Simulation summary

TiHf2VO8 (space group C222) (+2% biaxial strain in the (100) plane, other dimensions held) was studied in HSE12, where its largest local magnetic moment (spin contribution) equals 0.896 μB.

Within r²SCAN, TaCoRu (space group P63/mmc) is found to have a mean density of states in a window of roughly ±0.2 eV centred on EF of 0.604 states/eV per atom.

Within HSE06, BaZnCdGa2 (space group Imm2) (on the lattice of BaZnInGa2) is found to have a calculated band gap of 0.00 eV.

Cs2LiYI6 (space group Fm-3m) was studied in r²SCAN, where its effective mass of electrons equals 1.00 m₀.

MgHgZn2Te4 (space group Amm2) was studied in PET-MAD-S 1.6 (machine-learned potential), where its minimum optical phonon frequency ω_min at the Γ point (imaginary modes negative) equals 28.95 cm-1.

Ba3FeTa2O9 (space group P-3m1) (-3% biaxial strain in the (0001) plane) was studied in PBEsol+DMFT, where its maximum PM-phase persistent d-shell moment equals 3.819 μB and its maximum instantaneous local moment of a d shell equals 3.848 μB.

Within HSE06, Cd2SnSiP4 (space group I-4) is found to have a volume of 23.3 Å3/atom.

Ag2In2GaSn3 (space group C222) (-1% biaxial strain in the (100) plane) was studied in HSEsol (remark: doubtful: it relaxed to a cell whose proportions differ from the given one's by over 8%), where its mean density of states in a window of roughly ±0.2 eV centred on EF equals 0.349 states/eV per atom, its E(ε) − E(0) equals 0.619 meV per atom and its average of the two in-plane principal stresses (tension taken as positive) equals -0.544 GPa.

Within PBEsol, MnNiSn (space group F-43m) is found to have a volume of 16.2 Å3/atom.

MgLuNi2P2 (space group P-3m1) was studied in HSE12s, where its volume equals 15.0 Å3/atom.

C10H4F2O2Te (space group Pnma) was studied in r²SCAN+D3(BJ), where its volume equals 12.2 Å3/atom.

Within r²SCAN, TiPt5P (space group P4/mmm) is found to have a formation energy of -0.73 eV/atom.

Within PET-OMat-S (machine-learned potential), Y4AgAl3 (space group Pmm2) is found to have a minimum optical phonon frequency ω_min at the Γ point (imaginary modes negative) of 47.93 cm-1.

Within PBEsol, MgCeCu2 (space group P63/mmc) is found to have a volume of 18.6 Å3/atom.

Within PBEsol, Co4PtRh3 (space group R3m) (on the lattice of Co4PtMn3) is found to have a mean density of states in a window of roughly ±0.2 eV centred on EF of 1.186 states/eV per atom, a spin polarization near EF of -12.65 % and a largest local magnetic moment (spin contribution) of 1.626 μB.

Ca4BiTe2Br (space group Cccm) was studied in PBEsol, where its volume equals 31.1 Å3/atom.

Within LAK, Bi6O8S (space group R-3) is found to have a mh* (harmonic average over directions) of 1.696 m₀.

GeSiC (space group I41md) was studied in PBEsol, where its formation energy equals 0.40 eV/atom.

Ta2Cd (space group Fmmm) was studied in SG4 (remark: without LO-TO splitting), where its ω_max(Γ) equals 174 cm-1.

Within PBEsol, SrCaCu2As2 (space group P-3m1) (+1.5% uniaxial strain along [0001]) is found to have a volume of 20.6 Å3/atom.

Within r²SCAN, InZnI3 (space group C2/m) is found to have a median optical transition energy of 5.481 eV.

Within PBEsol, In5GaSe8 (space group I-4) is found to have a formation energy of -0.44 eV/atom.

Within r²SCAN, CsAcSe2 (space group P63/mmc) is found to have a formation energy of -2.11 eV/atom.

Within HSE06, SrPbCu2As2 (space group P-3m1) is found to have a calculated band gap of 0.00 eV.